| Formula | Symmetry | Case | Theory | Remark | Result |
|---|---|---|---|---|---|
| InPd2Yb2 | P4/mbm | neutral ytterbium-on-indium antisite defect, pure-element reservoirs, 40-atom supercell | PBEsol | - | ΔEf 0.32 eV |
| Zn2SrCs2S4(110) surface | C2/m | 11.8 Å thick | WC | - | conduction band minimum below the vacuum level 2.04 eV |
| L10 PtFe | P4/mmm | indium substitutional on iron, substituted fraction x = 1/16 | r²SCAN | - | a-axis lattice constant 2.749 Å; c 3.743 Å; average distance from the dopant site to its 12 nearest neighbors 2.785 Å; relative change in mean atomic volume 1.702 % |
| PbCuYS3 | Pnma | antimony substitutional on lead, substituted fraction x = 1/8 | r²SCAN+rVV10 | doubtful: the cells may differ in a second way, such as a distortion that only some of them made, so their differences needn't come from the stated change | calculated largest gap near EF 0.773 eV; calculated electronic gap between occupied and empty levels 0.773 eV |
| CoRh2Se6 | - | (100)-cut slab, thickness t ≈ 9 Å (ordered-cell indices), S substitution at the outermost Se sites | PBEsol+DMFT | - | highest long-lived on-site d-electron moment in the paramagnetic (PM) phase 0.299 μ_B; maximum short-time (τ = 0) d-shell moment 1.426 μ_B; quasiparticle mass enhancement 1/Z 1.290 |
| Cu2SiSe4(101) surface | I-42m | 9.5 Å thick | PBEsol | - | calculated band gap 0.00 eV |
| Mg2VO4 | Fd-3m | - | r²SCAN-L | - | near-Fermi-level density of states (DOS, window half-width ≈ 0.4 eV) 0.369 states/eV per atom; spin polarisation near the Fermi level 100 %; maximum site-projected spin moment 0.981 μ_B |
| chalcopyrite MgSiP2 | - | - | PBEsol | - | elastic constant C44 50.03 GPa; VRH Poisson's ratio 0.315; polycrystalline longitudinal sound velocity 7.188 km/s; polycrystalline transverse sound velocity 3.739 km/s; Debye characteristic temperature from elastic data 453.6 K |